With SevenNet-l3i5 (machine-learned potential), we obtain for GeSiO4 (P21) (-3% uniaxial strain along [100]) a strain energy of 2.319 meV per atom and a longitudinal stress in uniaxial tension (+) or compression (−) of -1.606 GPa.
With LDA, we obtain for In2Ga3As5 (#44) ((001) plane strained biaxially by -0.8%) a strain energy of 0.992 meV per atom and an average in-plane stress (tensile positive) of -0.831 GPa.
Calculations on Ca2SrTi3O9 (#38) (ε_[100] = -4.5%, uniaxial) with PET-MAD-S 1.6 (machine-learned potential) yield a strain energy of 18.54 meV per atom and a longitudinal stress in uniaxial tension (+) or compression (−) of -10.78 GPa.
Calculations on bronze-phase TiO2 ((001) plane strained biaxially by +3%) with PBEsol yield a strain energy of 21.82 meV per atom and an average in-plane stress (tensile positive) of 9.477 GPa.